DFT results

[MACE-MPA-0 (machine-learned potential)] TaNb2MoCo8 (space group P-4m2): elastic constant C44 = 82.07 GPa, Poisson's ratio (Hill average) = 0.349, longitudinal speed of sound in a polycrystal = 5.713 km/s, transverse speed of sound in a polycrystal = 2.751 km/s, elastic Debye temperature = 395.6 K
[PET-OMat-S (machine-learned potential)] TiTaCo3Al3 (space group P-4m2): elastic constant C44 = 78.91 GPa, Poisson's ratio (Hill average) = 0.326, longitudinal speed of sound in a polycrystal = 5.538 km/s, transverse speed of sound in a polycrystal = 2.811 km/s, elastic Debye temperature = 392.1 K
[PBE] RbAg3O2 (space group P-3m1): elastic constant C44 = 0.89 GPa
[PET-OMAD-S+D3(BJ) (machine-learned potential)] ordered Ga0.5Al0.5As (space group P-4m2), lattice fixed to that of GaAlP2: elastic constant C44 = 49.54 GPa
[MACE-MPA-0 (machine-learned potential)] SnHf5N8 (space group R-3m): elastic constant C44 = 61.25 GPa, Poisson's ratio (Hill average) = 0.319, longitudinal speed of sound in a polycrystal = 5.196 km/s, transverse speed of sound in a polycrystal = 2.679 km/s, elastic Debye temperature = 377.6 K
[GFN1-xTB (tight binding)] ordered Hf0.2Ti0.8N (space group R-3m): elastic constant C44 = 108.4 GPa
[PET-OMat-S (machine-learned potential)] Cu4GaNbO8 (space group I-4m2): elastic constant C44 = 26.34 GPa
[MACE-MPA-0 (machine-learned potential)] Zr2InB (space group P63/mmc): elastic constant C44 = 54.59 GPa, Poisson's ratio (Hill average) = 0.299, longitudinal speed of sound in a polycrystal = 4.845 km/s, transverse speed of sound in a polycrystal = 2.595 km/s, elastic Debye temperature = 321.7 K
[PBE] rock-salt ZnTe (space group Fm-3m): elastic constant C44 = 17.30 GPa, Poisson's ratio (Hill average) = 0.333, longitudinal speed of sound in a polycrystal = 3.505 km/s, transverse speed of sound in a polycrystal = 1.754 km/s, elastic Debye temperature = 203.6 K; vs lab value: ZnTe (F-43m): Poisson's ratio 0.3, longitudinal speed of sound 3.8 km/s (298 K), Debye temperature 223 K
[PET-OMat-S+D3(BJ) (machine-learned potential)] PbSnBr6 (space group R3): elastic constant C44 = 5.89 GPa, Poisson's ratio (Hill average) = 0.298
[MACE-MPA-0 (machine-learned potential)] ScGa2AlS6 (space group R3): elastic constant C44 = 11.65 GPa, Poisson's ratio (Hill average) = 0.373, longitudinal speed of sound in a polycrystal = 5.130 km/s, transverse speed of sound in a polycrystal = 2.312 km/s, elastic Debye temperature = 289.2 K
[PET-OMAD-S+D3(BJ) (machine-learned potential)] Sc6YN7 (space group R-3m): elastic constant C44 = 171.4 GPa, Poisson's ratio (Hill average) = 0.171, longitudinal speed of sound in a polycrystal = 9.375 km/s, transverse speed of sound in a polycrystal = 5.904 km/s, elastic Debye temperature = 862.5 K
[MACE-MPA-0 (machine-learned potential)] Ti2Cr2AlN3 (space group P63mc): elastic constant C44 = 121.5 GPa, Poisson's ratio (Hill average) = 0.263, longitudinal speed of sound in a polycrystal = 7.902 km/s, transverse speed of sound in a polycrystal = 4.479 km/s, elastic Debye temperature = 678.8 K
[PET-OMAD-S (machine-learned potential)] In3Ga2AlN6 (space group P3m1): elastic constant C44 = 56.40 GPa
[MACE-MPA-0 (machine-learned potential)] SrPBr (space group I4mm): elastic constant C44 = 3.47 GPa, Poisson's ratio (Hill average) = 0.225
[MACE-MPA-0 (machine-learned potential)] ordered Ga0.6Al0.4Sb0.4As0.6 (space group R3m): elastic constant C44 = 23.64 GPa, Poisson's ratio (Hill average) = 0.296, Vickers hardness (empirical estimate) = 3.901 GPa, longitudinal speed of sound in a polycrystal = 4.390 km/s, transverse speed of sound in a polycrystal = 2.361 km/s, elastic Debye temperature = 264.2 K
[MACE-MPA-0 (machine-learned potential)] NiCu (space group P4/mmm), lattice fixed to that of AuCu: elastic constant C44 = 47.95 GPa, Poisson's ratio (Hill average) = 0.198, longitudinal speed of sound in a polycrystal = 2.439 km/s, transverse speed of sound in a polycrystal = 1.497 km/s, elastic Debye temperature = 199.0 K
[PBEsol] CaAl2Si2-type BaCd2As2: elastic constant C44 = 25.26 GPa, Poisson's ratio (Hill average) = 0.264, longitudinal speed of sound in a polycrystal = 3.771 km/s, transverse speed of sound in a polycrystal = 2.137 km/s, elastic Debye temperature = 236.0 K
[MACE-MPA-0 (machine-learned potential)] Ti2HF (space group P-4m2) (remark: doubtful: it relaxed to a cell whose proportions differ from the given one's by over 8%): elastic constant C44 = 58.75 GPa, Poisson's ratio (Hill average) = 0.372, longitudinal speed of sound in a polycrystal = 6.537 km/s, transverse speed of sound in a polycrystal = 2.952 km/s, elastic Debye temperature = 439.6 K
[PET-OMat-S (machine-learned potential)] Co5Cu3 (space group P-6m2): elastic constant C44 = 57.82 GPa, Poisson's ratio (Hill average) = 0.310, longitudinal speed of sound in a polycrystal = 5.418 km/s, transverse speed of sound in a polycrystal = 2.844 km/s, elastic Debye temperature = 423.3 K
[MACE-MPA-0 (machine-learned potential)] Ba2TaTiO6 (space group P4/mmm): elastic constant C44 = 88.72 GPa, Poisson's ratio (Hill average) = 0.251, longitudinal speed of sound in a polycrystal = 6.017 km/s, transverse speed of sound in a polycrystal = 3.468 km/s, elastic Debye temperature = 477.7 K
[MACE-MPA-0 (machine-learned potential)] Mg3ZnSe4 (space group P-6m2): elastic constant C44 = 28.87 GPa
[MACE-MPA-0 (machine-learned potential)] AgNiCuAl (space group P4mm): elastic constant C44 = 74.80 GPa, Poisson's ratio (Hill average) = 0.343, longitudinal speed of sound in a polycrystal = 4.614 km/s, transverse speed of sound in a polycrystal = 2.258 km/s, elastic Debye temperature = 316.6 K
[EAM (force field)] Ag2Ni3 (space group R-3m): elastic constant C44 = 35.45 GPa, Poisson's ratio (Hill average) = 0.355, longitudinal speed of sound in a polycrystal = 4.223 km/s, transverse speed of sound in a polycrystal = 1.999 km/s, elastic Debye temperature = 278.9 K
[PET-OMat-S (machine-learned potential)] NaLiCu2Se2 (space group P4mm): elastic constant C44 = 18.03 GPa, Poisson's ratio (Hill average) = 0.273, longitudinal speed of sound in a polycrystal = 3.295 km/s, transverse speed of sound in a polycrystal = 1.842 km/s, elastic Debye temperature = 232.9 K
[SevenNet-0 (machine-learned potential)] YMoSi (space group P4/nmm) (remark: doubtful: the cell is unstable against strain in DFT): elastic constant C44 = 34.84 GPa, Poisson's ratio (Hill average) = 0.358
[MACE-MPA-0 (machine-learned potential)] YIn2GaN4 (space group I4/mmm): elastic constant C44 = 105.6 GPa
[SevenNet-0 (machine-learned potential)] Mg2HfGeO6 (space group R3): elastic constant C44 = 64.23 GPa, Poisson's ratio (Hill average) = 0.287, longitudinal speed of sound in a polycrystal = 6.357 km/s, transverse speed of sound in a polycrystal = 3.472 km/s, elastic Debye temperature = 519.8 K
[GFN1-xTB (tight binding)] Sn3Si5 (space group P3m1): elastic constant C44 = 21.22 GPa, Poisson's ratio (Hill average) = 0.320, Vickers hardness (empirical estimate) = 4.032 GPa, longitudinal speed of sound in a polycrystal = 5.011 km/s, transverse speed of sound in a polycrystal = 2.576 km/s, elastic Debye temperature = 291.4 K
[MACE-MPA-0 (machine-learned potential)] FeIr6Co (space group P4/mmm) (remark: not the ground state): elastic constant C44 = 232.3 GPa
[SevenNet-l3i5 (machine-learned potential)] TiNbCo6 (space group P4/mmm): elastic constant C44 = 82.72 GPa, Poisson's ratio (Hill average) = 0.358, longitudinal speed of sound in a polycrystal = 5.521 km/s, transverse speed of sound in a polycrystal = 2.599 km/s, elastic Debye temperature = 381.0 K
[EAM (force field)] FeCo2Ni (space group P4/mmm): elastic constant C44 = 104.8 GPa, Poisson's ratio (Hill average) = 0.342, longitudinal speed of sound in a polycrystal = 5.250 km/s, transverse speed of sound in a polycrystal = 2.576 km/s, elastic Debye temperature = 384.9 K